DFT results

Compound & Space group & Case & Theory & Remark & Result \\
\hline
beta-gallium(III) oxide & - & N_O-V_Ga complex, Ga site: 4-fold O coordination, mean distance 1.84 Å, O site: 3-fold Ga coordination, mean distance 1.91 Å, net moment 1 μB (q = +3) and 0 μB (q = +2), metastable geometry for q = +2 & DD-r2SCAN & one charge is never the lowest (negative U); the same atoms are lower as another defect; it has rearranged away from the named sites; the host also self-traps holes; such values missed their lab check & classical (Franck-Condon) emission energy for radiative hole capture at charge +2 0.60 eV; vertical optical ionization energy, hole to the valence band, initial charge state +3 4.73 eV \\
Si30C10O55H30 supercell representing OSG (SiCOH) with 1 terminal methyl per 3 Si & - & reaction Si-O + HBr → Si-Br + H-O of one molecule with one Si-O bond, one representative site, d(Si–O) = 1.63 Å, ∠Si–O–Si = 144°, attacked Si bound to 3 O + 1 C, leaving O to 2 Si & transition-state theory on r2SCAN+rVV10 & not checked against measurements; the glass is a bond-switching model; may be several orders of magnitude too high; the attacked bond doesn't fully break; a higher saddle may lie on the way; no tunnelling or back reaction & log10 of the rate constant in s⁻¹ from the pre-reaction complex at 25 °C -14.3; base-10 logarithm of the per-bond reaction rate in s⁻¹ under equilibrium with the gas phase (p = 1 bar, T = 25 °C) -22.4 \\
sapphire (aluminum oxide) & - & Ag_Al defect, μ_tot(q = +1) = 1 μB, μ_tot(q = 0) = 2 μB & DD-r2SCAN + one-dimensional multiphonon theory with HSE06 coupling & from an extrapolated curve; other routes probably dominate; depends on where the coupling is taken; such values missed their lab check badly, and real capture can be far faster & direct multiphonon hole capture cross-section at room temperature, charge state 0 4.1e-22 cm² \\
hexagonal tungsten carbide & P-6m2, hexagonal & Br_i defect, Br_C plus the kicked-out C atom, p_Br2 = 1 bar, competing compounds not considered & r2SCAN+rVV10 on rescaled r2SCAN geometries & not checked against measurements; the small cell strains the interstitial, raising its energy & common logarithm of the equilibrium Br-to-host atom ratio in solid solution at 100 °C -149.7; common logarithm of the equilibrium Br-to-host atom ratio in solid solution at 400 °C -85.1; common logarithm of the equilibrium Br-to-host atom ratio in solid solution at 800 °C -55.1 \\
amorphous InGaZnO4 with a low mass density of 5.53 g cm⁻³ & - & O atom (neighbours Ga at 1.91 Å (which has 4 O), Zn at 1.98 Å (4 O), Zn at 2.12 Å (4 O), Zn at 2.13 Å (5 O); 2.46 Å from the defect) at an O vacancy (charge +2; the missing O was bonded to 1 In, 1 Ga and 2 Zn; nearest metals Zn at 1.5 Å, Ga at 2.3 Å, In at 2.4 Å, Ga at 3.2 Å and Zn at 3.3 Å), spectral broadening 1 eV, measured ZnO peak used as the energy calibration standard & LAK with a full core hole on r2SCAN geometries & such values missed their lab check; a learned potential made the glass & O K-edge onset energy (σ = 0.25 Mb) 531.90 eV; absorption-weighted mean photon energy ⟨E⟩ at the O K edge from 528 to 548 eV 538.24 eV; 1st peak energy in O K-XANES (of 3 peaks) 533.9 eV; energy of the 2nd of 3 peaks in the O K-edge XANES 536.0 eV; O K-edge absorption peak energy (3rd of 3 peaks) 541.3 eV \\
hexagonal Ti2AlN & P6_3/mmc, hexagonal & Li_i defect & DFT (r2SCAN) & - & QTAIM atomic charge q(Li) 0.76 e; Li magnetic moment 0 Bohr magnetons; relaxation volume 8.3 Å³; nearest Li–Al separation 2.15 Å; nearest Li–Ti separation 2.79 Å \\
RuAl(110)/SiO2(0001) coincidence interface (α-quartz, O-terminated), Ni on Ru site & - & most compressed Ru site, solute density 1/1.26 nm⁻², coincidence cell 10:6, twist 0°, ε(SiO2) = 1.1%, -1% & DFT (r2SCAN) & not checked against measurements; an idealized interface, with no sites tried inside the SiO2; the partner has distorted; the host has moments that may be an artifact; the interface was relaxed in a higher electronic state & solute segregation energy, referenced to a substitutional site in bulk RuAl (negative values favour segregation) 0.05 eV \\
inward F diffusion at Ti(0001) & - & F coverage 1.9 atoms/nm², from the most stable surface site to the most stable subsurface site up to 2.15 Å deep & BEEF-vdW + harmonic transition-state theory on rescaled rev-vdW-DF2 geometries and vibrations & not checked against measurements; magnetic, but relaxed without spin & log₁₀[k(200 °C)/s⁻¹] -17.2; log₁₀[k(300 °C)/s⁻¹] -12.0; log₁₀[k(400 °C)/s⁻¹] -8.3 \\
amorphous InGaZnO_x (In/Ga/Zn molar ratio 5/1/6) & - & O atom (neighbours Zn at 1.90 Å (which has 3 O), Zn at 1.90 Å (4 O), In at 2.06 Å (6 O); 3.2 Å from the defect) at an O vacancy with one H 3.2 Å away (charge -1; as H on metal; the missing O was bonded to 1 In, 1 Ga and 1 Zn; the metals nearest to the vacant site are In at 1.7 Å, In at 2.0 Å, In at 2.3 Å, Zn at 2.3 Å and Zn at 3.7 Å) & LAK on r2SCAN geometries & such values missed their lab check; a learned potential made the glass; the structure isn't a minimum in HSE06; metals trap two of the electrons, and in HSE06 such forms are almost never as stable as charge +1 & NQCC C_Q for ¹⁷O 4.12 MHz; asymmetry ηQ of the quadrupole coupling tensor 0.57 \\
glassy GeSe2 & - & one H2 molecule, at the limiting aperture of a single model cell, centered 2.59 Å from the closest atom of the undeformed glass, with a nearest contact of 2.77 Å from diffusant H to network Se & r2SCAN+rVV10 & not checked against measurements; a learned potential made the glass & permeation barrier (highest point on the lowest-barrier path through the glass, relative to the free gas) 0.30 eV; Ea for diffusion (highest transition state on the easiest route through the glass vs. the most stable site) 0.42 eV; ZPE correction to the permeation barrier 0.09 eV \\
β-Si3N4(0001) with respective NH2 and NH surface densities of 6.0 and 6.0 nm⁻² & - & reaction N-AlEt2* + N2H4 → N-AlEt(NHNH2)* + C2H6 (co-reactant's ligand exchange; following N-H* + AlEt3 → N-AlEt2* + C2H6; the grafted Al is bonded to one N and two NH2 of the surface), A_cell = 1.50 nm² & transition-state theory on r2SCAN+rVV10 & this method missed its lab check on barriers; a higher saddle may lie on the way & log10 of the rate constant (s⁻¹) for reaction from the adsorbed state at 100 °C -6.5; log10 of the rate constant (s⁻¹) for reaction from the adsorbed state at 200 °C -2.4; log10 of the rate constant (s⁻¹) for reaction from the adsorbed state at 300 °C 0.2; log10 of the rate constant (s⁻¹) for reaction from the adsorbed state at 400 °C 2.1 \\
Nb interstitial inside the layer of free-standing monolayer 2H-WSe2 & - & - & hybrid DFT (HSE06) & the same atoms are lower as another defect; such sites, shapes and spins missed their lab check & net magnetic moment from spin at q = +1 0.0 Bohr magnetons; nearest-neighbor distance of the Nb atom (to W) in the +1 charge state 2.44 Å; Bader charge on Nb (q = +1) 1.28 e; net magnetic moment from spin at q = 0 1 Bohr magnetons; nearest-neighbor distance of the Nb atom (to Se) in the 0 charge state 2.46 Å; Bader charge on Nb (q = 0) 1.30 e \\
cubic magnesium aluminum oxide & Fd-3m, cubic & spinel lattice, [1-10] shear in the (111) plane, with all other stresses relaxed & RPBE & - & true shear stress at a shear strain of 21% 10.5 GPa; true shear stress at a shear strain of 24.5% 11.3 GPa \\
m-hafnia & - & S_O-Y_Hf complex, charge +3, on the O site with 3 Hf at 2.04 to 2.14 Å, atom: S with 3 O at 1.64 to 2.02 Å, 3 Hf at 2.52 to 3.03 Å and 1 Y at 3.09 Å, part of the defect & DFT (r2SCAN) & - & ground-state partial charge on sulfur from Bader analysis 0.93 e \\
a-In-Ga-O (cation ratio In:Ga = 1:1) & - & Ga atom (bonded to 4 O; to 5 O without the defect; 2.26 Å from the defect) at an O vacancy with one H 2.4 Å away (charge -1; as H on metal; the missing O was bonded to 1 In and 2 Ga; the metals nearest to the vacant site are Ga at 1.3 Å, In at 1.9 Å, Ga at 2.2 Å, Ga at 3.6 Å and In at 3.6 Å) & LAK on r2SCAN geometries & such values missed their lab check; a learned potential made the glass; metals trap two of the electrons, and in HSE06 such forms are almost never as stable as charge +1; the sign means little, as η is near 1 & nuclear quadrupole coupling constant C_Q of ⁷¹Ga -9.5 MHz \\
amorphous SiO_x (x = 1.75) in a supercell of composition Si40O70 & - & reaction Si-Si + H2 → Si-H + H-Si of one molecule with one Si-Si bond, at one 2.33 Å bond picked for a low transition state and as typical, with the attacked Si bonded to 3 O and 1 Si, and the leaving Si to 2 O and 2 Si at angles of 103°, 113° and 114° to the bond & PBE0-D3(BJ) on r2SCAN+rVV10 geometries & barely checked against measurements; the glass is a bond-switching model; other bonds change too; probably about 0.2 eV too low, to judge by coupled cluster on molecules & ETS (vs. free gas + empty glass) 2.30 eV; ΔE‡ relative to the molecule's lowest minimum beside the bond 2.42 eV \\